Computed values

We ran DD-PBE0 on HSE06 geometries on Si on La's site next to a vacancy of O in hexagonal La2O3 (P-3m1) (charge 0, spin 1/2, on the O site with 4 La at a mean 2.39 Å, about Cs symmetry, nucleus: La with 6 O at 2.38 to 2.76 Å, with the most spin, mean of 2 alike) (remark: hardly checked against measurements for such a metal; this charge is never the stable one; the orbital term is left out, and may be large; the isotropic part lacks core polarization) and found that its isotropic ¹³⁹La hyperfine coupling a is 118 MHz and its axial ¹³⁹La hyperfine coupling b (A∥ = a + 2b) is 17.4 MHz.